At the PBEsol level, a Sb substitutional on Te (site 2 of 4) in Hg3Cd5Se2Te6 (Pmm2, #25) (site fraction 1/12) shows a ΔE_sub of 1.29 eV.
At the r²SCAN level, a Pb substitutional on In in InAgTe2 (I-42d, #122) (site fraction 1/8) shows a ΔE_sub of 0.99 eV.
According to r²SCAN, a Pb substitutional on Hf in hafnon (HfSiO4) (site fraction 1/6) (remark: doubtful) has a ΔE_sub of 9.74 eV.
At the r²SCAN+D3(BJ)-ATM level, a C substitutional on N (site 1 of 4) in Al2GaN3 (C2/m, #12) (site fraction 1/18) (remark: doubtful: it includes the strain energy of another functional's geometry) shows a ΔE_sub of 4.39 eV.
According to PET-OMAD-S (machine-learned potential), Cu substituting for Nb in NbO (Pm-3m) (1 in 12) has a ΔE_sub of 2.53 eV.
According to rVV10, a Sb substitutional on Mo (site 2 of 3) in Mo3TaSe6Te2 (P3m1, #156) (site fraction 1/9) has a ΔE_sub of 3.18 eV.
According to HSE06, a Mo substitutional on Cr in CrPO5 (Cc, #9) (site fraction 1/4) (remark: doubtful: two programs disagree under PBEsol) has a ΔE_sub of -1.75 eV.
According to r²SCAN, a N substitutional on S (6-fold site) in Nb3S4 (P6_3/m, #176) (site fraction 1/16) (remark: doubtful) has a ΔE_sub of 1.48 eV.
At the MACE-MPA-0 (machine-learned potential) level, a Sb substitutional on W in ReMoW2S8 (Imm2, #44) (site fraction 1/4) (remark: doubtful: it includes the strain energy of another functional's geometry) shows a ΔE_sub of 5.31 eV.
At the PET-MAD-S 1.6 (machine-learned potential) level, W substituting for Ti in ScTi2Al4 (I4/mmm) (1 in 8) shows a ΔE_sub of 0.40 eV.
According to MACE-MPA-0 (machine-learned potential), a Re substitutional on Mo in Pt3Mo (P4/mmm, #123) (site fraction 1/9) has a ΔE_sub of 0.52 eV.
According to HSE06, a Mo substitutional on vanadium in VNiO4 (Imma, #74) (site fraction 1/6) has a ΔE_sub of 0.85 eV.